First-principles data

1. Pd<sub>2</sub>Zn<sub>3</sub> (space group P-3m1), +3% (0001) biaxial strain: PBEsol density of states within about 0.2 eV of the Fermi energy 0.366 states/eV per atom, E<sub>strain</sub> 16.06 meV per atom, direction-averaged in-plane stress σ<sub>ip</sub> (positive for tension) 5.826 GPa
2. PtNi3Se6 (space group R3): PBEsol+SOC density of states within about 0.2 eV of the Fermi energy 0.567 states/eV per atom
3. Br<sub>4</sub>Cl<sub>2</sub>RuTl<sub>2</sub> (space group C2/m), -0.75% (010) biaxial strain: PBEsol density of states within about 0.2 eV of the Fermi energy 0.536 states/eV per atom, spin polarization P close to the Fermi level -89.25 %, largest atomic spin magnetic moment 1.276 Bohr magnetons, E<sub>strain</sub> 0.354 meV per atom, direction-averaged in-plane stress σ<sub>ip</sub> (positive for tension) -0.229 GPa
4. CuGe<sub>2</sub>Ni<sub>5</sub> (space group R-3m): PBEsol density of states within about 0.2 eV of the Fermi energy 0.626 states/eV per atom
5. InPt<sub>3</sub> (space group I4/mmm), +2.4% uniaxial deformation along [110]: HSE06 density of states within about 0.2 eV of the Fermi energy 0.498 states/eV per atom, mean carrier speed at the Fermi energy 5.238 10⁵ m/s, E<sub>strain</sub> 1.952 meV per atom, uniaxial stress (tension positive) 1.606 GPa
6. CoFeGeRe (space group F-43m): LDA density of states within about 0.2 eV of the Fermi energy 1.373 states/eV per atom, mean carrier speed at the Fermi energy 1.921 10⁵ m/s, spin polarization P close to the Fermi level -14.49 %, largest atomic spin magnetic moment 1.260 Bohr magnetons
7. Fe3Pt2Ni (space group C2/m), at 6 GPa: HSE06 density of states within about 0.2 eV of the Fermi energy 0.415 states/eV per atom, spin polarization P close to the Fermi level -44.42 %, largest atomic spin magnetic moment 3.426 Bohr magnetons
8. Co<sub>4</sub>Ni<sub>3</sub>Pt (space group C2/m): mBEEF density of states within about 0.2 eV of the Fermi energy 1.014 states/eV per atom, spin polarization P close to the Fermi level -70.29 %, largest atomic spin magnetic moment 1.963 Bohr magnetons
9. TiAl3-type Pt<sub>3</sub>V: HSE06 density of states within about 0.2 eV of the Fermi energy 0.557 states/eV per atom, spin polarization P close to the Fermi level 56.29 %, largest atomic spin magnetic moment 1.812 Bohr magnetons [experiment: Pt3V (phase not stated): ordered moment = 1 μB (for V, 1.7 K, atomically ordered)]
10. Ga<sub>2</sub>GeTe<sub>4</sub> (space group I-4m2), lattice fixed to that of Sc<sub>2</sub>GeTe<sub>4</sub>: r2SCAN density of states within about 0.2 eV of the Fermi energy 0.579 states/eV per atom
11. beta-NTa<sub>2</sub>, +1.2% uniaxial deformation along [1-100]: PBEsol density of states within about 0.2 eV of the Fermi energy 0.353 states/eV per atom, E<sub>strain</sub> 2.050 meV per atom, uniaxial stress (tension positive) 4.343 GPa
12. Ba<sub>3</sub>MoSe<sub>6</sub> (space group C2/m): PBEsol density of states within about 0.2 eV of the Fermi energy 0.396 states/eV per atom
13. PdTe<sub>5</sub> (space group C2/m), -2% (001) biaxial strain: HSE06 density of states within about 0.2 eV of the Fermi energy 0.110 states/eV per atom
14. AlCrFeRu (space group F-43m): PBEsol density of states within about 0.2 eV of the Fermi energy 0.854 states/eV per atom, mean carrier speed at the Fermi energy 1.433 10⁵ m/s, spin polarization P close to the Fermi level 87.34 %, G<sub>VRH</sub> 117.8 GPa, Young's modulus (Voigt–Reuss–Hill average) 303.9 GPa, c<sub>11</sub> 393.5 GPa
15. Ni<sub>6</sub>SiTi (space group P4/mmm): BLYP density of states within about 0.2 eV of the Fermi energy 0.408 states/eV per atom
16. Nb2Mo2CN3 (space group P3m1), at 6 GPa: LDA density of states within about 0.2 eV of the Fermi energy 0.413 states/eV per atom
17. IrPdSi<sub>2</sub> (space group P4mm): r2SCAN density of states within about 0.2 eV of the Fermi energy 0.325 states/eV per atom, mean carrier speed at the Fermi energy 5.846 10⁵ m/s
18. Ga<sub>2</sub>PbPt<sub>2</sub> (space group P6<sub>3</sub>/mmc), lattice fixed to that of Pt<sub>2</sub>PbSi<sub>2</sub>: HSE06 density of states within about 0.2 eV of the Fermi energy 0.281 states/eV per atom
19. In2ZnN (space group Cmcm): r2SCAN density of states within about 0.2 eV of the Fermi energy 0.194 states/eV per atom
20. AgAuGa<sub>8</sub> (space group C222): r2SCAN (remark: doubtful) density of states within about 0.2 eV of the Fermi energy 0.368 states/eV per atom
21. AlAu<sub>5</sub>Zn<sub>4</sub> (space group P4/mmm): SCAN+rVV10 density of states within about 0.2 eV of the Fermi energy 0.227 states/eV per atom
22. Al<sub>5</sub>TaW<sub>2</sub> (space group P4/mmm): HSE06 density of states within about 0.2 eV of the Fermi energy 0.429 states/eV per atom
23. MgOSc<sub>3</sub> (space group Cmmm): revTPSS density of states within about 0.2 eV of the Fermi energy 0.617 states/eV per atom
24. AlNV<sub>3</sub> (space group Cmcm): r2SCAN+rVV10 density of states within about 0.2 eV of the Fermi energy 0.818 states/eV per atom